Simulation summary

Crystal  Symmetry  System  Method  Remark  Result
Pt6Al3In5Si  R3  -  DFT-PBEsol  -  ΔE_f -0.6 eV atom⁻¹
Cr₂B  I4/mcm  Mn atom occupying a Cr lattice site, 1 in every 16 substituted  PET-OMat-S (machine-learned potential)  -  substitutional energy -0.1 eV
PtCuGa₄  P4/mmm  -  DFT-r2SCAN  -  ΔE_f -0.4 eV atom⁻¹
Ta₅V₂C₇  R3̄m  -  r²SCAN+SOC  -  DOS near E_F (about ±0.4 eV) 0.369 states/eV per atom
In5GaSb6  C2  -  TM  doubtful: it includes the strain energy of another functional's geometry  ΔE_f 0.0 eV atom⁻¹
BaV₃O₈  P2₁/m  -  mBEEF  -  largest local spin magnetic moment μ_spin 0.972 Bohr magnetons
Y₂Se₃ (0 0 1) surface  Fddd  thickness t = 12.1 Å  DFT-HSE06  -  calculated band gap 2.6 eV
MnCo₄Ge₆ (0 0 1) surface  I4̄2m  thickness t = 8.5 Å  HISS  -  DOS near E_F (about ±0.2 eV) 0.221 states/eV per atom; DOS spin polarization near E_F 40.67 %; largest local spin magnetic moment μ_spin 4.550 Bohr magnetons